Simulation summary

We ran scalar-relativistic r2SCAN on an isolated pair of neutral H and Ge atoms (lowest electronic state found, spin-unrestricted) and found that its ⟨S²⟩ at 0.05 Å is 3.75, its ⟨S²⟩ at 0.07 Å is 3.75, its ⟨S²⟩ at 0.1 Å is 3.75, its ⟨S²⟩ at 0.125 Å is 3.75, its ⟨S²⟩ at 0.15 Å is 3.75 and its ⟨S²⟩ at 0.2 Å is 3.75.
When an isolated system of two neutral cadmium atoms (for the lowest-energy unrestricted determinant found) is calculated with scalar-relativistic r2SCAN, the ⟨S²⟩ at 0.8 Å is 2.01, the ⟨S²⟩ at 0.9 Å is 2.01, the ⟨S²⟩ at 1 Å is 2.01, the ⟨S²⟩ at 1.1 Å is 2.02, the ⟨S²⟩ at 1.2 Å is 2.02 and the ⟨S²⟩ at 1.3 Å is 2.01.
We ran scalar-relativistic r2SCAN on a free pair of neutral cobalt and silver atoms (for the lowest-energy unrestricted determinant found) and found that its ⟨S²⟩ at 2.2 Å is 2.03.
We ran scalar-relativistic r2SCAN on a free pair of neutral cadmium and tungsten atoms (for the lowest-energy unrestricted determinant found) and found that its ⟨S²⟩ at 0.4 Å is 3.04, its ⟨S²⟩ at 0.45 Å is 2.05, its ⟨S²⟩ at 0.5 Å is 2.01, its ⟨S²⟩ at 0.6 Å is 6.01, its ⟨S²⟩ at 0.7 Å is 2.03 and its ⟨S²⟩ at 0.8 Å is 2.02.